Computed values

crystal, space group, system, theory, result, observed
C14 Laves phase ZrRu2, -, -, DFT-PBE, calculated band gap 0.00 eV, "band gap = 0 eV (C14, a metal, no gap)"
RbNaV2O6, "P-4, tetragonal", -, DFT-r2SCAN, energy of formation -2.46 eV/atom, -
NaMn3O6, P1, -, DFT-r2SCAN, density 4.20 g/cm³; cohesive energy 4.80 eV/atom, -
Cu2B2S3, P31m, -, DFT-PBE, volume 14.5 Å³/atom, -
Ra4Ba4PbGe3, "Pm, monoclinic", -, DFT-HSE06, calculated least direct gap 0.16 eV, -
Hg2FeWO6, "P-1, triclinic", -, r²SCAN+U, energy of formation -1.38 eV/atom, -
HfV2N3, "P2/c, monoclinic", -, DFT-r2SCAN, net moment 0.00 μB/atom, -
Pt2AlBr7, "P-1, triclinic", -, r²SCAN+D4, calculated band gap 1.39 eV, -
KLiMgTe2, "P3m1, trigonal", -, DFT-r2SCAN, energy of formation -1.22 eV/atom, -
VWPt2, "Pmm2, orthorhombic", -, DFT-r2SCAN, volume 14.7 Å³/atom, -
Lu2BiO2, "I4/mmm, tetragonal", -, DFT-HSE06, calculated band gap 0.00 eV, "band gap = 0 eV (ThCr2Si2 type, a metal, no gap)"
GaAlN2, "P3m1, trigonal", -, DFT-r2SCAN, net moment 0.00 μB/atom, -
Pa2Ru3Si, "R-3m, rhombohedral", temperature: 1600, PET-OMat, "mean linear thermal expansion from 300 K to 1600 K in dynamics under a universal potential 10.7 10⁻⁶/K; largest less least expansion among the cell's axes, from 300 K to 1600 K, in dynamics under a universal potential 13.0 10⁻⁶/K", -
LaEuO2Se, "Cmcm, orthorhombic", -, PBEsol with Hubbard-I f levels, "calculated gap in the Hubbard-I limit, where it is zero or a 4f level sets it 2.3 eV", -
PdAuSn8, "C222, orthorhombic", compare: mixture, PBEsol against the same mixture, energy in PBEsol above the mixture of its competing phases -33 meV per atom, -
Si3B2C4S, "I-4m2, tetragonal", -, DFT-r2SCAN, net moment 0.00 μB/atom, -